Calculated properties

| Compound | Case | Functional | Remark | Result |
|---|---|---|---|---|
| O vacancy close to the GaN(0001)/HfO2 interface | 3.7 Å deep in a-HfO2 on Ga-face GaN (0001), interface 1, 3 Hf neighbours | HSE06 | one site in one model; this method missed its lab check | isotropic Hf-177 hyperfine coupling of the atom with the most spin (charge state +1) 195.5 MHz |
| complex of one oxygen vacancy and 2 hydrogen atoms near the m-HfO2(001)/a-SiO2 interface | within monoclinic HfO2, 5.9 Å away from interface no. 1 | HSE06 | one site in one model; its depth differs with its charge; this method missed its lab check | isotropic Hf-177 hyperfine coupling of the atom with the most spin (charge state -3) 4.3 MHz |